FeB-type NiY, structure optimized with r2SCAN, axes chosen so that a > c > b; HSE06 + Boltzmann transport with a constant relaxation time (remark: the same calculation in r2SCAN missed its lab check on Hall coefficients for a constant mean free path; a component's sign depends on the scattering that is assumed; so anisotropic that a polycrystal's value can lie far from the mean); ordinary Hall coefficient R0 at 295 K in a weak field parallel to a (negative for electron-like carriers): 1.57 ×10⁻¹⁰ m³/C; ordinary low-field Hall coefficient RH for B ∥ b at 295 K (negative for electrons): -1.27 ×10⁻¹⁰ m³/C; 295 K low-field ordinary Hall coefficient (B along c, electrons negative, holes positive): 2.52 ×10⁻¹⁰ m³/C; low-field ordinary Hall constant at 295 K, averaged over field directions (positive if hole-like): 0.940 ×10⁻¹⁰ m³/C
layer of Cl adatoms on the (0001) surface of Co, 0.85 nm² surface supercell; rev-vdW-DF2 (remark: not checked against measurements); average formation energy per adsorbate at a coverage of 9.4 nm⁻², relative to gas-phase Cl2: -2.08 eV; average formation energy per adsorbate at a coverage of 10.6 nm⁻², relative to gas-phase Cl2: -1.88 eV; average formation energy per adsorbate at a coverage of 14.1 nm⁻², relative to gas-phase Cl2: -1.19 eV
first transition state in the aqueous cleavage of the Si-O bond of SiF3-OSiH3 (a cluster model of SiO2) by HF with H3PO4, 3 further explicit waters, etchant at 1 mol/L, its parts already together, associative path; at this point: Si-F forms and H transfer; ωB97M-V/SMD//B3LYP-D4; Wiberg bond index of the Si–O bond to the leaving group: 0.80; IAO partial charge of the central Si: 2.11 e; IAO charge q(O) of the leaving atom: -1.01 e; Wiberg bond index of the forming Si–F bond: 0.06
amorphous InZnO_x (In/Zn = 2/1), O atom (bonded to 2 In and 2 Zn; 3.87 Å from the defect) at an O vacancy holding one H (charge +1; as H on metal; the missing O was bonded to 3 In and 1 Zn; nearest metals Zn at 2.2 Å, In at 2.2 Å, In at 2.3 Å, In at 2.3 Å and Zn at 3.4 Å); r2SCAN (remark: not checked against measurements; a learned potential made the glass; without the cell's charged background, about 0.2 eV higher per unit of positive charge; with the core hole its sign may differ); initial-state oxygen 1s core-electron binding energy minus its mean value in the film without defects: 0.03 eV; O 1s binding energy shift without final-state effects, relative to the same atom in the absence of the defect: -0.05 eV